Simulation summary

Task: estimate the r2SCAN ΔSCF on r2SCAN+rVV10 geometries result for a C atom (in C2H6Ga; bonded to 3 H and Ga; one of 2 alike) of reacted GaMe3 (split into C2H6Ga (on O) and CH3 (on Si)) on amorphous SiO2 with a surface Si-CH3 density of 4.1 nm⁻² (coverage 0.69 per nm²) (remark: its lab check passed, but had no case like this; one small patch, and a learned potential made the glass; other products may be lower).
Answer: core-level C 1s binding energy (from the vacuum level of the adsorbate-free surface, calibrated to one measured line) 289.41 eV

Q: What does optB88-vdW//rev-vdW-DF2 give for SiH4 adsorbed on the Ti-precovered Si-terminated C54-TiSi2(111) surface (17.6 Ti/nm²) (1.36 nm² cell) (remark: the same calculation in rev-vdW-DF2 missed its lab check on clean surfaces; an adsorbed state may be short-lived; it may split as it lands)?
A: The adsorption energy (negative if bound) is -0.48 eV.

Q: What does PBE0-D3(BJ)//ωB97X-D3(BJ) give for the gas-phase reaction e + TiCl4(PH3) → TiCl3(PH3) + Cl⁺ + 2e (remark: not checked against measurements)?
A: The thermochemical threshold energy at 0 K is 16.25 eV.

Q: What does r2SCAN with semicore states give for an O atom (bonded to 3 In and 1 Ga at 1.89 to 2.22 Å) in amorphous In-Ga-Zn oxide (In:Ga:Zn = 10:1:1) (defect-free, quenched sample 1) (remark: such values missed their lab check; a learned potential made the glass)?
A: The quadrupole coupling C_Q of ¹⁷O is -1.82 MHz.

Q: What does RPBE//rev-vdW-DF2 give for CH3NHCH* ⟶ CH3NHC* + H* at the Si-terminated (011) facet of RhSi (MnP structure type, lattice constants b < a < c)?
A: The activation barrier from the adsorbed reactant is 1.53 eV.

Q: What does r2SCAN+rVV10 give for wurtzite ZnO doped with 33.3% Mg on the cation sites ((0001) film at -3% biaxial strain, one quasi-random Zn32Mg16O48 cell, single domain)?
A: The clamped-ion piezoelectric constant e33 is -0.56 C/m², the internal-strain part of the piezoelectric constant e33 is 1.60 C/m² and the clamped-ion elastic constant C33 is 346 GPa.

Task: estimate the transition-state theory on r2SCAN+rVV10 result for one Ar atom in amorphous SiO2 with one OH group to six Si (modelled as Si36O75H6) (remark: not checked against measurements; the glass is a bond-switching model; uncertain by an order of magnitude or more; a real film may be far more permeable).
Answer: log10 of the permeability in mol/(m s Pa) (dilute gas, 25 °C, median over 5 cells) -29.5, log10 of the permeability in mol/(m s Pa) (dilute gas, 200 °C, median over 5 cells) -23.8 and log10 of the permeability in mol/(m s Pa) (dilute gas, 400 °C, median over 5 cells) -20.9

Q: What does LAK on r2SCAN geometries give for an O atom (bonded to 1 In and 2 Ga at 1.81 to 2.15 Å) in amorphous In-Ga mixed oxide with a molar In-to-Ga ratio of 1:2 (defect-free, quenched sample 1) (remark: such values missed their lab check; a learned potential made the glass)?
A: The quadrupole coupling C_Q of ¹⁷O is 5.03 MHz.

Task: estimate the DD-r2SCAN result for an Ir atom occupying a Ga lattice site in CuAu-type InGaAs2 (net spin 1 μB at charge +1 and 2 μB at charge 0) (remark: the spin is unsure; such values missed their lab check).
Answer: emission width at 0 K (hole capture at charge 0) 0.10 eV

Task: estimate the hybrid DFT (HSE06) result for a near-interface Si dangling bond with two Si neighbours and one O neighbour in La:HfO2/SiO2/Si(001) (0.5 Å into the Si from interface 1, the upper (001) face of Si against SiO2, total charge 0, reaction: Si• + H2 → Si-H + H) (remark: one path at one site in one model; the released atom ends up bonded, not free; may include a change elsewhere in the stack; this method missed its lab check).
Answer: energy of the initial state relative to the neutral dangling bond alone and H2 in the gas 0.02 eV, energy of the transition state relative to the neutral dangling bond alone and H2 in the gas 0.94 eV and reaction energy from separated reactants to separated products 0.89 eV

Task: estimate the r2SCAN+rVV10 result for Mo(CO)6 adsorbed on a full inhibitor layer of 1,2,4-triazole (bound by triazole → C2H3N3*; 2.7 per nm²), less one molecule per cell, on bare W(110) slab (1.48 nm² cell) (remark: not checked against measurements).
Answer: molecular adsorption energy (negative if bound) -5.17 eV

Task: estimate the DFT (r2SCAN) result for a Co atom occupying a Hf lattice site in HfZrO4 (space group No. 7) (an ordered alloy, in its lowest form at each charge) (remark: not checked against measurements).
Answer: transition level above valence band (-2/-3) 4.24 eV, pressure coefficient of the transition level's height above the valence band (-2/-3) 21 meV/GPa and pressure coefficient of the transition level's depth below the conduction band (-2/-3) -8 meV/GPa

Task: estimate the r2SCAN-D4//ωB97X-D3(BJ) result for the gas-phase dissociative ionization e⁻ + WCl5(SMe) → WCl4(SMe)⁺ + Cl + 2 e⁻ (remark: not checked against measurements).
Answer: thermochemical threshold energy at 0 K 10.12 eV

Task: estimate the r2SCAN+rVV10 result for polar orthorhombic (Pca21) Hf0.5Zr0.5O2 with Ta on 3.12% of the cation sites and N on 1.56% of the anion sites (stress-free, one quasi-random Zr16Hf15TaO63N cell, uniform polarization reversal with oxygen crossing the cation planes, through Pbcm) (remark: not checked against measurements).
Answer: switching barrier 146.1 meV per formula unit, energy of the reversed state relative to the start, with the dopants left in place 4.3 meV per formula unit and spontaneous polarization (half the charge switched along c) 67.2 μC/cm²

Q: What does PBE0-D3(BJ)//ωB97X-D3(BJ) give for an intermediate complex in the ligand exchange MoO2F2 + AlCl3 → MoO2ClF + AlCl2F in the gas phase (singlet, with both the old and the new bonds) (remark: not checked against measurements)?
A: The enthalpy at 298 K relative to the separated reactants is -99.3 kJ/mol.

Q: What does transition-state theory on r2SCAN-D4//PBE0-D3(BJ) give for the gas-phase reaction Si(nPr)Cl3 + HF → SiFCl3 + C3H8 (remark: not checked against measurements; the barrier from the reactants' complex may be much higher)?
A: The log10 of the rate per molecule in s⁻¹ under 100 Pa of the co-reactant (200 °C) is -14.5, the log10 of the rate per molecule in s⁻¹ under 100 Pa of the co-reactant (300 °C) is -11.5 and the log10 of the rate per molecule in s⁻¹ under 100 Pa of the co-reactant (400 °C) is -9.4.

Task: estimate the DFT (r2SCAN) result for the 4H polytype of SiC (P6₃mc) with bismuth substituted for 6.25% of its carbon atoms (3.0×10²¹ dopants per cm³) (periodic array of neutral dopants, site beside 4 Si (hexagonal), at the undoped r2SCAN lattice, site symmetry 3m, no spin-orbit coupling) (remark: not checked against measurements; another form is close in energy, and other methods may prefer it; the valence band edge is ill-defined).
Answer: theoretical mean energy of the third-lowest minority-spin impurity band in the gap (above the valence band edge) 1.89 eV, theoretical bottom of the third-lowest minority-spin impurity band in the gap (above the valence band edge) 1.66 eV, theoretical top of the third-lowest minority-spin impurity band in the gap (above the valence band edge) 2.39 eV, filling of the third-lowest minority-spin impurity band in the gap 29 %, share on Bi of the third-lowest minority-spin impurity band in the gap 33 % and share on Bi's neighbors of the third-lowest minority-spin impurity band in the gap 23 %

Q: What does r2SCAN+rVV10 give for an anatase cell of 16 TiO2 units in which bismuth replaces 2 of the titanium atoms and 1 oxygen atom is missing (lowest arrangement found, stress-free, space group P-1) (remark: not checked against measurements; the anatase cell is partly reconstructed)?
A: The share of O in the valence band edge is 0.71, the share of Bi in the valence band edge is 0.22, the share of Ti in the valence band edge is 0.07 and the share of Ti in the conduction band edge is 0.96.

Q: What does rev-vdW-DF2 give for the surface reaction CH2CN(ads) + O(ads) → CHCN(ads) + OH(ads) on Mo(110)?
A: The C-H distance in the transition state (breaking bond) is 1.60 Å, the H-O distance in the transition state (forming bond) is 1.17 Å, the magnitude of the transition state's imaginary frequency (rigid slab) is 1229 cm-1, the net Bader charge on the adsorbate in the transition state is -2.20 e and the zero-point correction to the forward barrier is -0.14 eV.

Task: estimate the DFT (r2SCAN) result for an O atom occupying a N lattice site complexed with a vacant B site in BN (space group No. 216) (charge -2, atom: B with 1 O at 1.52 Å and 3 N at 1.55 to 1.57 Å, 1.5 Å from the defect).
Answer: Bader charge of B (ground state) 2.24 e and change in the Bader charge of B (from the perfect crystal) 0.05 e

Q: What does DLPNO-CCSD(T)/CBS//B3LYP-D4 plus ωB97M-V/SMD solvation with no outer waters and a literature proton hydration energy give for the formation of [GeCl3(OH)2]⁻ from [GeCl2(OH)3]⁻, Cl⁻ and H⁺ in aqueous solution with release of H2O (remark: not checked against measurements, and ωB97M-V/SMD's mean absolute error on binding constants is 8.1 log units)?
A: The log10 of the equilibrium constant at 25 °C is 4.5.

Q: What does HISS give for interstitial H near the interfaces of the Hf0.5Zr0.5O2/SiO2 stack on Si(001) (2.8 Å into the amorphous SiO2 from interface 3, the second interface of SiO2 with Hf0.5Zr0.5O2, bonded to 1 O at charge +1, bonded to 1 Si at charge -1) (remark: one site in one model; includes a wider rearrangement of the stack; the same calculation in HSE06 missed its lab check)?
A: The transition level above valence band of Si (+1/-1) is 0.94 eV.

Task: estimate the r2SCAN+rVV10 result for a vacant O site at the (21-30)-oriented 180° domain wall in w-ZnO (an IDB* with a kink every 2½ cells, whose step moves those kinks, charge +2, one defect per 89 Å² of wall) (remark: not checked against measurements; uncorrected for its images' field, which can attract the wall).
Answer: barrier for the wall to step through the defect (easier direction) 0.157 eV, barrier for the wall to step through the defect (harder direction) 0.160 eV, highest overall climb for the wall to pass the defect (easier direction) 0.751 eV and highest overall climb for the wall to pass the defect (harder direction) 0.823 eV

Task: estimate the r2SCAN+rVV10 result for Hf0.5Zr0.5O2 in the polar orthorhombic Pca2_1 structure with Al replacing 6.25% and Si replacing 3.12% of the cations, charge-balanced by vacancies on 1.56% of the O sites (stress-free, one quasi-random Zr15Hf14Al2SiO63 cell) (remark: the polar phase is strongly distorted).
Answer: density 7.790 g/cm³ and effective polar phonon frequency 270 cm-1